DFT results

| Crystal | Space group | System | experiment | Functional | K$_0$ [GPa] |
|---|---|---|---|---|---|
| KReF$_6$ | Fm$\bar{3}$m, no. 225 | - | - | PBEsol | 16 |
| FrAg$_2$CuTe$_2$ | C2/m, no. 12 | - | - | HSE06 | 9 |
| CdGa$_4$S$_7$ | C2/c, no. 15 | - | - | MACE-MPA-0 (machine-learned potential) | 45 |
| Al4AsSb3 | R3m | - | - | PBEsol | 57 |
| MnRu4Pb3 | I4/mmm | - | - | r2SCAN | 165 |
| In$_2$Ga$_3$Al$_3$N$_8$ | P3m1, no. 156 | - | - | PET-OMat-S (machine-learned potential) | 159 |
| BaRhAsO$_6$ | P$\bar{3}$1c, no. 163 | - | - | MACE-MPA-0 (machine-learned potential) | 100 |
| ZnSiO$_3$ | R32, no. 155 | - | ZnSiO3 (high-pressure P21/c clinopyroxene): bulk modulus = 68 GPa (K0 of high-pressure phase) | rigid-ion Morse (force field) | 220 |
| Co$_2$FeNi$_6$ | C2/m, no. 12 | - | - | MACE-MPA-0 (machine-learned potential) | 206 |
| Ta$_2$Ge | I4/mmm, no. 139 | - | - | r2SCAN | 197 |
| Pb$_4$GeS$_2$Se$_3$ | R$\bar{3}$m, no. 166 | - | - | HSE06 | 55 |
| Yb$_2$O$_2$Te | P$\bar{3}$m1, no. 164 | P = 3 GPa | - | HSE06 | 128 |